Simulation summary

According to PET-MAD-S 1.6 (machine-learned potential), tetragonal potassium beryllium arsenide (KBe4As3) (space group P4/mmm) has a Voigt–Reuss–Hill shear modulus of 34.48 GPa, a Hill Young's modulus E_H of 83.30 GPa, an elastic tensor component C11 of 144.3 GPa, an elastic tensor component C12 of 3.61 GPa, an elastic tensor component C13 of 19.06 GPa and an elastic tensor component C33 of 71.09 GPa.

According to HSE, orthorhombic cadmium magnesium sulfide (Cd3MgS4) (space group Amm2) has a calculated VBM–CBM gap of 2.58 eV.

At the rSCAN level, hexagonal rhenium gallium carbide (Re2GaC) (space group P6_3/mmc) (remark: doubtful: it includes the strain energy of another functional's geometry) shows a formation enthalpy of 0.29 eV atom⁻¹.

According to GGA-PBEsol, orthorhombic barium copper silver germanide (Ba2CuAgGe6) (space group Amm2) has a longitudinal sound velocity v_l (polycrystalline) of 4.186 km s⁻¹, a S-wave velocity of the polycrystalline material of 2.399 km s⁻¹ and a Debye temperature (elastic) of 286.0 K.

According to RPA@r²SCAN, orthorhombic beryllium magnesium oxide (BeMg2O3) (space group Imm2) has a formation enthalpy of -2.87 eV atom⁻¹.

At the SevenNet-0+D3(BJ) (machine-learned potential) level, CuScW2O8 (space group C2/c) shows a mean atomic volume of 11.7 Å^3/atom.

At the r²SCAN level, triclinic Rb2As2Cl3F5 (space group P1) (remark: doubtful) shows a conduction-band effective mass of 2.24 m0.

According to GGA-PBEsol, Mg5ZnO6 (space group P4/mmm) (at 4.5 GPa) has a mean atomic volume of 9.2 Å^3/atom.

According to r²SCAN, rhombohedral indium aluminum phosphide (In3Al4P7) (space group R3m) has a mean atomic volume of 22.7 Å^3/atom.

At the HISS level, monoclinic Ni4Ti2ZrHfGe4 (space group Pm) (remark: doubtful) shows a conduction-band effective mass of 0.52 m0.

At the BEEF-vdW level, orthorhombic HfCdAg2Se2Te2 (space group Fmm2) shows a min. optical phonon freq. at Γ (imag. as negative) of 25.22 cm⁻¹.

At the DFT-LDA level, tetragonal Al2CS (space group P-4m2) shows a bulk modulus B of 121 GPa.